Computed values

DFT (r2SCAN) gives Y4NS3 (space group I4/mmm, No. 139) a magnetic moment per atom of 0.0 Bohr magnetons per atom.
DFT (r2SCAN) predicts that Ca2Pd3Au4 (space group Fmmm, No. 69) has a volume of 19 A^3/atom.
DFT (r2SCAN) predicts that Sr7Mn4AlSb4O24 (space group P1, No. 1) has a bulk modulus of 138 GPa.
r2SCAN+rVV10 predicts that MoTe (space group P63/m, No. 176) has a bulk modulus of 29 GPa.
r2SCAN+rVV10 predicts that AgCdInPo3 (space group C2221) has an E_form of -0.2 eV/atom.
DFT (r2SCAN) predicts that Ca35PdN12Te18 (space group P1) has a bulk modulus of 49 GPa.
DFT (r2SCAN) gives tetratin triphosphide(0001) surface (space group R-3m, No. 166) a ΔE_ads of undissociated H2O at the r²SCAN level of -0.11 eV.
the study of adsorption in HSE06 (starting from r2SCAN's structures) gives AcIr3Ga2(11-21) surface (space group P6/mmm, No. 191) a DFT-HSE06 adsorption energy of atomic hydrogen of -0.93 eV.